Calculated properties

Compound & Space group & Case & Theory & Remark & Result \\
\hline
monoclinic Zr$_{3}$TiCo$_{4}$Ge$_{4}$ & Pm & - & DFT-r2SCAN & - & DOS within ~0.4 eV of E$_{F}$ 0.687 states/eV per atom; ΔE$_{mix}$ vs. Pnma ZrCoGe and Pnma TiCoGe 9.705 meV atom⁻¹ \\
Hf2AuN & P63/mmc & - & MS1 & - & DOS within ~0.4 eV of E$_{F}$ 0.453 states/eV per atom \\
tetragonal BaAu$_{2}$GaSi & P4/nmm & - & vdW-DF-cx & - & DOS within ~0.4 eV of E$_{F}$ 0.496 states/eV per atom \\
Ba2Ag4Sn3Bi & P-4m2 & - & DFT (LDA) & - & DOS within ~0.4 eV of E$_{F}$ 0.457 states/eV per atom \\
monoclinic IrAu$_{2}$Zn$_{5}$ & C2/m & neutral antisite Ir on the Zn sublattice (Ir$_{Zn}$) (next to 4 Au, 2 Ir and 6 Zn), 32 atoms per supercell & DFT-HSE06 & - & DOS within ~0.4 eV of E$_{F}$ 0.249 states/eV per atom \\
monoclinic Zr$_{5}$NbC$_{6}$ & C2/m & C-site Si (Si$_{C}$) (site 2 of 2), on 1 of 18 sublattice sites & DFT-r2SCAN & - & DOS within ~0.4 eV of E$_{F}$ 0.208 states/eV per atom \\
Heusler NbCo2Al & Fm-3m & Ni substituting for Co, 1 in 16 & DFT-PBEsol & - & DOS within ~0.4 eV of E$_{F}$ 0.575 states/eV per atom; DOS spin polarization near E$_{F}$ 10.24 %; net spin magnetization integrated over the cell 14.5 μ_B; maximum spin magnetic moment on a single atom 1.036 μ_B \\
tetragonal Ca$_{2}$Zn$_{4}$AlGe$_{3}$ & P$\bar{4}$m2 & Zn-site Cd (Cd$_{Zn}$) (site 3 of 3), on 1 of 16 sublattice sites & DFT-HSE06 & - & DOS within ~0.4 eV of E$_{F}$ 0.162 states/eV per atom \\
MgHf2In3 & P4/mmm & - & MS1 & - & DOS within ~0.4 eV of E$_{F}$ 0.507 states/eV per atom \\
hexagonal Y$_{10}$In$_{3}$Sn$_{3}$ & P$\bar{6}$2m & Sn-site Pb (Pb$_{Sn}$), on 1 of 6 sublattice sites & DFT-PBEsol & - & DOS within ~0.4 eV of E$_{F}$ 0.939 states/eV per atom \\
orthorhombic MoTiV$_2$O$_8$ & Cmm2, no. 35 & S incorporated on the O sublattice ($\mathrm{S_{O}}$) (site 3 of 4), 1 of 16 replaced & DFT-PBEsol & - & DOS within ~0.4 eV of E$_{F}$ 0.483 states/eV per atom; DOS spin polarization near E$_{F}$ 40.47 %; net spin magnetization integrated over the cell 5.893 μ_B; maximum spin magnetic moment on a single atom 1.220 μ_B \\
monoclinic Ca$_{2}$Au$_{3}$Sn$_{2}$ & C2/m & neutral vacant Ca site (Va$_{Ca}$) (next to 7 Au, 1 Ca and 6 Sn), 42 atoms per supercell & DFT-r2SCAN & - & DOS within ~0.4 eV of E$_{F}$ 0.355 states/eV per atom \\
tetragonal ordered Mg$_{2}$In$_{2.5}$Ga$_{0.5}$ & P4/mmm & Ga-site Cd (Cd$_{Ga}$), on 1 of 4 sublattice sites & DFT-r2SCAN & - & DOS within ~0.4 eV of E$_{F}$ 0.345 states/eV per atom \\
MgTl2CoF6 & Fm-3m & - & DFT-PBEsol & - & DOS within ~0.4 eV of E$_{F}$ 0.420 states/eV per atom; DOS spin polarization near E$_{F}$ -100 %; maximum spin magnetic moment on a single atom 2.631 μ_B \\
trigonal Sc$_{3}$MnAl$_{3}$Si$_{2}$ & P31m & neutral antisite Si on the Al sublattice (Si$_{Al}$), 27 atoms per supercell & DFT-HSE06 & not the ground state & DOS within ~0.4 eV of E$_{F}$ 0.374 states/eV per atom; DOS spin polarization near E$_{F}$ -11.76 %; net spin magnetization integrated over the cell 7.619 μ_B; maximum spin magnetic moment on a single atom 3.421 μ_B \\
tetragonal Sr$_{2}$Mg$_{3}$GaSn$_{4}$ & P$\bar{4}$m2 & neutral antisite Sr on the Mg sublattice (Sr$_{Mg}$) (5-fold site), 30 atoms per supercell & DFT (LDA) & - & DOS within ~0.4 eV of E$_{F}$ 0.307 states/eV per atom \\
trigonal Ba$_{2}$LaFe$_{3}$O$_{9}$ & P$\bar{3}$m1 & neutral vacant Fe site (Va$_{Fe}$) (site 2 of 2), 45 atoms per supercell & DFT-PBEsol & - & DOS within ~0.4 eV of E$_{F}$ 0.262 states/eV per atom; DOS spin polarization near E$_{F}$ -40.43 %; net spin magnetization integrated over the cell 26.42 μ_B; maximum spin magnetic moment on a single atom 2.918 μ_B \\
TaMo3W2Al2 & I4mm & - & DFT-PBEsol & - & DOS within ~0.4 eV of E$_{F}$ 0.959 states/eV per atom; Voigt–Reuss–Hill shear modulus 58.51 GPa; aggregate Young's modulus Y (VRH) 161.3 GPa; largest normal-mode wavenumber at the simulation cell's Brillouin-zone center 335.1 cm-1; ΔE$_{mix}$ vs. P4/mmm Ta$_{2}$WAl and P4/mmm Mo$_{2}$WAl 21.80 meV atom⁻¹; Hill-averaged Poisson ratio 0.378 \\
tetragonal Nb$_{3}$Si$_{2}$ & P4/mbm & Si-site Pb (Pb$_{Si}$), on 1 of 12 sublattice sites & r²SCAN-L & - & DOS within ~0.4 eV of E$_{F}$ 0.575 states/eV per atom \\
orthorhombic W$_{2}$Ru$_{2}$CuNi$_{3}$ & Fmmm & - & DFT-r2SCAN & - & DOS within ~0.4 eV of E$_{F}$ 0.714 states/eV per atom; Voigt–Reuss–Hill shear modulus 114.2 GPa; aggregate Young's modulus Y (VRH) 301.0 GPa; ΔE$_{mix}$ vs. P4/mmm WRuNi$_{2}$ and P4/mmm WRuCu$_{2}$ 10.76 meV atom⁻¹; Hill-averaged Poisson ratio 0.318; isotropic aggregate V$_{P}$ 5.678 km/s \\
hexagonal Pt$_{2}$Zn$_{3}$Ge$_{2}$ & P6$_{3}$/mmc & Zn-site Al (Al$_{Zn}$) (9-fold site), on 1 of 18 sublattice sites & DFT-PBEsol & - & DOS within ~0.4 eV of E$_{F}$ 0.278 states/eV per atom \\
orthorhombic Ta$_{3}$Ti$_{2}$WRu$_{6}$ & Imm2 & - & DFT-r2SCAN & - & DOS within ~0.4 eV of E$_{F}$ 0.582 states/eV per atom; ΔE$_{mix}$ vs. Immm Ta$_{5}$WRu$_{6}$ and Immm Ti$_{5}$WRu$_{6}$ 30.32 meV atom⁻¹ \\
tetragonal ScHfAs & P4/nmm & - & DFT-PBEsol & - & DOS within ~0.4 eV of E$_{F}$ 0.761 states/eV per atom \\
tetragonal SrYGa & P4/nmm & neutral antisite Y on the Sr sublattice (Y$_{Sr}$), 24 atoms per supercell & DFT-HSE06 & - & DOS within ~0.4 eV of E$_{F}$ 0.376 states/eV per atom \\
tetragonal Sc$_{9}$ZrAl$_{2}$ & P4/mmm & Al-site Ga (Ga$_{Al}$), on 1 of 4 sublattice sites & DFT-r2SCAN & - & DOS within ~0.4 eV of E$_{F}$ 1.253 states/eV per atom \\
Hf3Te2 & I4/mmm & Ti substituting for Hf (10-fold site), 16.7% Ti & LDA+SOC & - & DOS within ~0.4 eV of E$_{F}$ 0.698 states/eV per atom \\
triclinic Hf$_{2}$Mo$_{2}$C$_{3}$ & P$\bar{1}$ & - & rev-vdW-DF2 & - & DOS within ~0.4 eV of E$_{F}$ 0.407 states/eV per atom \\
tetragonal Ca$_{2}$Pd$_{3}$AuSi$_{4}$ & P$\bar{4}$m2 & neutral vacant Ca site (Va$_{Ca}$), 40 atoms per supercell & DFT-r2SCAN & - & DOS within ~0.4 eV of E$_{F}$ 0.461 states/eV per atom \\
rhombohedral La$_{8}$As$_{3}$P$_{3}$N & R$\bar{3}$m & P-site Se (Se$_{P}$), on 1 of 6 sublattice sites & DFT-HSE06 & - & DOS within ~0.4 eV of E$_{F}$ 0.504 states/eV per atom \\
tetragonal ordered W$_{0.5}$Mo$_{2.5}$Al & P$\bar{4}$m2 & neutral vacant Mo site (Va$_{Mo}$) (site 1 of 2), 32 atoms per supercell & DFT-HSE06 & - & DOS within ~0.4 eV of E$_{F}$ 0.391 states/eV per atom \\
trigonal Ga$_{6}$Al$_{2}$N$_{7}$P & P3m1 & - & r²SCAN+SOC & - & DOS within ~0.4 eV of E$_{F}$ 0.047 states/eV per atom \\
orthorhombic ordered Ta$_{0.6}$Nb$_{0.4}$C & Immm & - & AM05 & - & DOS within ~0.4 eV of E$_{F}$ 0.342 states/eV per atom \\